Computed values

1. Y5CuGa4 in P4/mmm, (110) facet, 9.8 Å thick film: DFT (PBEsol) E_surf 1.14 J/m²
2. Au4In7Bi in P-43m, neutral Au_i, 24-atom host supercell: HSE06 hybrid DFT near-Fermi-level density of states (DOS, window half-width ≈ 0.4 eV) 0.305 states/eV per atom
3. ordered Sc0.875Ga0.125N in C2/m, neutral V_Sc (site 4 of 4), relative to the pure elements, supercell of 32 atoms: r2SCAN meta-GGA formation energy E_f 9.88 eV
4. In2GaPSb2 in P3m1, neutral Ga_P, 24-atom host supercell: r2SCAN meta-GGA average displacement of first-nearest-neighbor atoms away from the defect site -0.009 angstrom, maximum host-atom displacement 0.078 angstrom
5. CaTl2Br4 in C2/m, (100) surface, 6.1 Å film: HISS calculated lowest direct bandgap 4.739 eV
6. NdRu2Ge2 in I4/mmm, (100) surface, 6.3 Å film: vdW-DF2 calculated E_g 0.00 eV
7. Pt3In7 in Im-3m, Cu_In (4-fold site), site fraction 1/28: DFT (PBEsol) near-Fermi-level density of states (DOS, window half-width ≈ 0.4 eV) 0.282 states/eV per atom
8. IrIn3 in Cmcm, neutral In vacancy (12-fold site), 24-atom cell, In-rich: HSE06 hybrid DFT (remark: doubtful: it includes the strain energy of another functional's geometry) formation energy E_f 1.34 eV